DFT results

Calculations on neutral Vac_Te in Pd3Ta3Te14 (P2_1/m) with r2SCAN+rVV10 yield a total magnetic moment change ΔM upon vacancy formation of 0.00 μ_B.
With HSE06, we obtain for YCrB2O6 (R-3) a calculated direct gap E_g^dir of 5.18 eV, a mass per unit volume of 4.23 g/cm^3 and an energy above the convex hull of competing phases of 15 meV atom⁻¹.
Calculations on Pd31IrLa16B32C16 (I-42m) with r²SCAN yield a ΔE_f of -0.6 eV/atom.
Calculations on Re2C (Pbcn) with r²SCAN yield a magnetic moment per atom of 0.0 μ_B/atom.
With r2SCAN+rVV10, we obtain for the (010) surface plane of In7LuSe20 (Cm) a specific surface energy of 0.5 J/m².
With r²SCAN, we obtain for the (103) surface plane of Co2BaP2 (I4/mmm) (remark: on (103), next to Ba and P) an E_a(H2(g) dissociative adsorption, r2SCAN) of 0.77 eV, an activation barrier E_a for H2(ads) dissociation calculated with the r2SCAN functional of 0.98 eV, a r2SCAN TS energy for H2 dissociation relative to the gas-phase molecule and clean surface of 0.77 eV and a r2SCAN dissociative adsorption energy of H2 (adjacent fragments) of 0.74 eV.
With r²SCAN, we obtain for the (210) surface plane of HfZnN2 (Pna2_1) (remark: may be polar) a specific surface energy of 1.9 J/m².
With r²SCAN, we obtain for Au2CdBi (P-6m2) an average volume per atom of 24 Å3/atom.
With an optimally tuned hybrid (PBE-based), we obtain for SnCu2K2Te4 (Fmm2) a tuned fraction of short-range exact exchange of 32.2 % and a quadratic spread of the Wannier function used to tune the functional of 2.92 Å².
Calculations on neutral Vac_S in GaCuGeS4 (I-4) with r2SCAN+rVV10 yield a total magnetic moment change ΔM upon vacancy formation of 0.00 μ_B.
With HSE06, we obtain for orthorhombic zinc monoantimonide (Pbca) a calculated direct gap E_g^dir of 0.95 eV and a calculated fundamental gap including spin–orbit effects of 0.56 eV. In the lab, it shows a band gap of 0.56 eV (orthorhombic, 0 K).
Calculations on the (111) surface plane of InGd3O6 (Ia-3) with r²SCAN yield a specific surface energy of 0.9 J/m².
With the study of a defect (r2SCAN, against HSE06's band edges), we obtain for Ir_Ge in ordered Ge0.1875Si0.8125 (P1) a formation energy of the defect with the Fermi level at mid-gap, under growth conditions that favour it of 2.10 eV.
With DD-RSH-CAM with spin-orbit coupling, we obtain for Al2Ag2Se3S (C2) a calculated E_g of 3.1 eV.
Calculations on orthorhombic platinum monogermanide with r2SCAN+rVV10 yield a K_0 of 169 GPa.
With HSE06, we obtain for ScCl3 (scandium(III) chloride) (R-3) a calculated direct gap E_g^dir of 5.35 eV.
With r2SCAN+rVV10, we obtain for Ac4GeSe3 (I4/mmm) a ΔE_f of -1.9 eV/atom.
Calculations on Pt2Nd3 (R-3) with r2SCAN+rVV10 (remark: 4f levels left out) yield a calculated E_g of 0.0 eV.
Calculations on Ni3V3Nb6C2 (Imm2) with r²SCAN yield a G of 122 GPa and a tensile modulus of 309 GPa.
With r²SCAN, we obtain for ZrCu4S4 (I-42m) an average volume per atom of 19 Å3/atom.
With r2SCAN+rVV10, we obtain for rhombohedral aluminium carbide a K_0 of 173 GPa. Experiment gives Al4C3 (R-3m) a bulk modulus of 233 GPa.
Calculations on the (001) surface of Ca2LaGe4 (Immm) with r²SCAN yield a work function φ of 2.2 eV.
With PET-MAD, on structures that it relaxed and DFT didn't, we obtain for the (10-12) surface plane of Ni2LaCaSi2 (P-3m1) (remark: on (10−12), nearest to Ni) a NH3 dissociation barrier from the adsorbed state, with energies and relaxed structures from a machine-learned interatomic potential of 0.76 eV, a MLIP transition-state energy for NH3 dissociation on MLIP-relaxed structures of -0.05 eV and a NH3 dissociation final-state energy E_FS (adjacent fragments, ML potential energies and geometries) of -0.99 eV.
With G0W0@HSE06, we obtain for Sr2OCl2 (Ibam) (start: HSE06) a minimum direct energy gap E_g from HSE06-based G₀W₀ of 6.23 eV and a smallest vertical gap relative to the band gap E_g, both from HSE06-based G₀W₀ of 0.03 eV.